Computed values

[r2SCAN-D4//ωB97X-D3(BJ)] dissociative ionization of gaseous RhClBr into RhCl + Br⁺ + 2 e⁻ by electron impact (remark: not checked against measurements): thermochemical threshold Eth(0 K) = 14.80 eV
[a collision-limit estimate on PBE0-D3(BJ)] gas-phase reaction Ru(C6H6)(cod) → Ru(cod) + C6H6, cod: 1,5-cyclooctadiene (remark: not checked against measurements): log10 of the upper limit to the high-pressure-limit rate constant (s⁻¹) at 200 °C = -6.9, log10 of the upper limit to the high-pressure-limit rate constant (s⁻¹) at 300 °C = -2.4, log10 of the upper limit to the high-pressure-limit rate constant (s⁻¹) at 400 °C = 0.8
[ωB97X-D3(BJ)] gaseous Mo(SiH3O)(OH)F2: electric dipole magnitude = 1.29 D
[B3LYP-D4/C-PCM] second transition state in the aqueous cleavage of the Si-Si bond of Si(SiH3)F2-SiH3 (a cluster model of silicon) by water, 3 further explicit waters, in pure water, associative path; at this point: Si-Si breaks: Si–Si(leaving group) distance = 3.372 Å, abs(ν_imag) = 36 cm-1
[r²SCAN] bare Pt(111) slab, one impact of a neutral 14.3 eV Xe atom, configuration of maximum force on the projectile, approach at 45° from perpendicular, extrapolated incoming path passing two first-layer Pt atoms at 1.59 and 1.69 Å, target temperature 0 K (remark: not checked against measurements; one trajectory, not a mean): potential energy relative to the slab at rest and the projectile at infinity = 4.50 eV
[LAK on r2SCAN geometries] amorphous InGaZnO4 (cooled at 3 K/ps), In atom (neighbours O at 2.10, 2.11, 2.17, 2.17 and 2.35 Å; H at 2.17 Å; nearest metal Zn at 3.08 Å; 2.17 Å from the defect) at an O vacancy holding one H (charge 0; as H on metal; the missing O was bonded to 2 In, 1 Ga and 1 Zn; nearest metals Zn at 1.9 Å, Ga at 1.9 Å, In at 2.0 Å, In at 2.4 Å and Zn at 3.2 Å) (remark: not checked against measurements; a learned potential made the glass; it may ionize in a larger cell; the isotropic part lacks core polarization; this form is never the stable one in HSE06): A_iso(¹¹⁵In) = 77.0 MHz, ¹¹⁵In hyperfine coupling tensor principal component (smallest in magnitude) = 68.0 MHz, A_mid(¹¹⁵In) (hyperfine principal value of intermediate magnitude) = 70.0 MHz, ¹¹⁵In HFCC (largest-magnitude principal component) = 93.0 MHz
[PBEsol (partly with r2SCAN force constants) + T-matrix and Boltzmann transport] cubic BN, As incorporated on the B sublattice (As_B), defect charge +2, carrier-phonon scattering not included (remark: the same calculation in r2SCAN missed its lab check on dopants that give free carriers; the defect's scattering is probably a little low; from a small supercell, whose images affect the defect strongly): n_defect for a 10% reduction in κL at 300 K = 2.7e+18 cm⁻³, n_defect for a 50% reduction in κL at 300 K = 5.8e+19 cm⁻³
[GGA-PBEsol] WC-type NbN (P-6m2): cell parameter a = 2.935 Å, length of lattice vector c = 2.856 Å; vs experiment: a = 2.95, c = 2.772 Å (WC type, N-deficient, NbN0.80-NbN0.90)
[GGA-PBEsol] tetragonal Si1 Zr2 (I4/mcm), Zr monovacancy (V_Zr) (remark: the same calculation in r2SCAN missed its lab check on diffusion in compounds): effective defect formation energy in the stoichiometric compound at 300 °C = 3.88 eV
[B2GP-PLYP-D3(BJ)//ωB97X-D3(BJ)] the gas-phase dissociative ionization e⁻ + NEtMe2 → NEtMe + CH3⁺ + 2 e⁻, parent molecule: ethyldimethylamine (remark: this method's mean absolute error is over its lab check's limit): thermochemical threshold Eth(0 K) = 12.93 eV
[B2GP-PLYP-D3(BJ)//ωB97X-D3(BJ)] gaseous CMe, name: methylcarbon: adiabatic electron affinity Eea = 0.47 eV
[HISS] interstitial O in amorphous In-Ga-Zn oxide (In:Ga:Zn = 4:2:3), at a site where it rests at charge 0 as a peroxide ion, with O bonded to Zn at 1.91 Å, Zn at 2.05 Å, and O bonded to In at 2.13 Å, In at 2.28 Å, In at 2.52 Å, Fermi level at the conduction band minimum, against ½O2 (remark: a learned potential made the glass; not checked against measurements, and a related check on crystals missed; one site in one model): formation energy at charge 0 = 0.46 eV, formation energy at charge -2 = -0.44 eV